Interstitial W in ZnTe (F-43m) was studied in r²SCAN+rVV10 with HSE06 band edges (remark: a lower state may be missing; spin-orbit coupling matters here, and is left out; less sure for a partly filled d or f shell; a charge may not be stable), where its (0/2-) level relative to the valence band maximum equals 2.11 eV and its (0/2-) level's depth below the conduction band minimum equals 0.21 eV.
Within ωB97M-V/C-PCM//B3LYP-D4, the aqueous cleavage of the Si-O bond of Si(CH3)3-OSi(OH)3 (a cluster model of a silylated oxide or low-k film) by acid hydrolysis with H3O⁺ (microsolvated by 3 additional H2O, c(etchant) = 1 mol/L, direct path without an adduct) (remark: this method missed its lab check; probably too high, as the hydronium must stay beside the bond) is found to have a G(reactant complex) − G(separated reactants) at 25 °C of 32.5 kJ/mol, a Gibbs energy of the transition state relative to the separated reactants (Si-O forms, Si-O breaks and H transfer, 25 °C) of 93.0 kJ/mol and a relative free energy of the product complex (PC) at 25 °C, with the sum of the isolated reactants set to zero of 47.7 kJ/mol.